Computed values

formula & symmetry & theory & minimum optical phonon frequency ω_min at the Γ point (imaginary modes negative) [cm^-1] \\
\hline
Ti2RuGe2 & P4/mbm & PBEsol & -50.24 \\
KBe4As3 & P4/mmm & PET-OMat-S (machine-learned potential) & 78.51 \\
Ba2TcO4 & I4/mmm & MACE-MPA-0 (machine-learned potential) & 82.19 \\
CaPb2Te3 & P-3m1 & PET-OMAD-S (machine-learned potential) & 46.73 \\
Hf2Pt2GaBi & P-4m2 & PBEsol & 90.55 \\
Cu2BiScSe4 & I-42m & MACE-MPA-0 (machine-learned potential) & 10.54 \\
AsFI2 & Cm & r2SCAN+D3(BJ) & 22.27 \\
HfTe2 & P-3m1 & r2SCAN & 88.88 \\
CaMnIrGe2 & I-4m2 & LDA & 103.4 \\
Rh4InAl3 & P4/mmm & PET-OMAD-S (machine-learned potential) & 122.9 \\
Ta4IrRhAl6 & P-3m1 & PET-OMAD-S (machine-learned potential) & 78.77 \\
Os2Ir & C2/m & PET-OMat-S (machine-learned potential) & 97.96 \\